DFT results

Within HISS, a neutral Co vacancy (next to 10 Co and 2 Rh) in RhCo8 (space group I4/mmm) (27-atom cell) (remark: doubtful: the cells may be in different spin or electronic states, so their differences needn't come from the stated change) is found to have a density of states within about 0.4 eV of the Fermi level of 0.203 states/eV per atom, a spin polarisation near the Fermi level of 14.88 %, a net spin moment of the cell of 47.01 μB and a largest spin moment on one atom of 2.295 μB.
A (0001)-oriented surface of Ir-Pt-Ni compound IrPt3Ni3 (space group R-3) (8.6 Å slab) was studied in HSE06 hybrid DFT (remark: doubtful), where its work function equals 4.85 eV.
Within r2SCAN meta-GGA, strontium calcium zinc oxide (Sr3CaZn4O8) (space group Pm) is found to have a mean distance from Sr to its 7 nearest neighbours of 2.591 Å and a mean distance from Ca to its 7 nearest neighbours of 2.506 Å.
Within DFT-LDA, the (10-10) surface of Hf3Pt2NiAl3 (space group P-62m) (18.3 Å film) (remark: doubtful: it includes the strain energy of another functional's geometry) is found to have a surface energy of 2.56 J/m2.